Calculated properties

Q: What does AM05 give for a substitutional hafnium impurity at the bismuth site in AlBiF6 in No. 148 (site fraction 1/4) (remark: doubtful: it includes the strain energy of another functional's geometry)?
A: The ΔE_sub is -3.65 eV.

Q: What does HSE06 hybrid DFT give for a substitutional indium impurity at the aluminum site (site 1 of 2) in ordered W1.5Mo1.5Al in No. 25 (site fraction 1/8)?
A: The ΔE_sub is 1.89 eV.

Task: estimate the HSE06 hybrid DFT result for a substitutional gallium impurity at the zinc site (site 3 of 3) in Zn11Sr in No. 141 (site fraction 1/22).
Answer: ΔE_sub 0.09 eV

Q: What does PET-OMat-S (machine-learned potential) give for As substituting for Ga in V2GaC in P63/mmc (1 in 8)?
A: The ΔE_sub is -0.01 eV.

Q: What does DFT-LDA give for Al substituting for Si (site 3 of 8) in Si8CGe7 in Pm (1 in 16) (remark: doubtful: it includes the strain energy of another functional's geometry)?
A: The ΔE_sub is 0.69 eV.

Task: estimate the r2SCAN meta-GGA result for a substitutional lanthanum impurity at the lutetium site in MoLuO4 in No. 15 (site fraction 1/4) (remark: doubtful).
Answer: ΔE_sub 0.42 eV

Q: What does BLYP give for a substitutional platinum impurity at the copper site (site 1 of 2) in ZnCu6Ni in No. 123 (site fraction 1/24) (remark: doubtful: it includes the strain energy of another functional's geometry)?
A: The ΔE_sub is -0.59 eV.

Q: What does GGA-PBEsol give for a substitutional lithium impurity at the copper site (site 1 of 3) in Cu5Pt3 in No. 65 (site fraction 1/20)?
A: The ΔE_sub is -0.45 eV.